Simulation summary

At the ωB97X-D3(BJ) level, gaseous SeO2F2⁺ (doublet, cation of: difluorodioxoselenium) shows a θ(O–Se–O) of 114 deg.